Simulation summary

Q: What does DFT-r2SCAN give for Mg2Pt in I4/mcm (remark: doubtful)?
A: The DOS within ~0.2 eV of E_F is 0.209 states/eV per atom.

Task: estimate the HISS result for Co2In3 in P-3m1.
Answer: DOS within ~0.2 eV of E_F 0.284 states/eV per atom, spin polarization near E_F 10.47 % and largest on-site spin moment 1.991 μ_B

Task: estimate the rMS-RPBEl result for AuSn2 in R-3m.
Answer: DOS within ~0.2 eV of E_F 0.423 states/eV per atom and average band velocity magnitude at E_F 9.849 10⁵ m/s

Q: What does vdW-DF2 give for Ba2MgSbO6 in Fm-3m?
A: The DOS within ~0.2 eV of E_F is 0.784 states/eV per atom, the Voigt–Reuss–Hill shear modulus is 56.94 GPa, the E_VRH is 144.6 GPa, the second-order elastic constant C11 is 163.2 GPa, the second-order elastic constant C12 is 74.96 GPa and the second-order elastic constant C44 is 67.52 GPa.